First-principles data

According to DFT (r2SCAN), rhombohedral Sc2O3 [R-3c, #167] has a ΔEg at 1% in-plane tensile strain of -103 meV.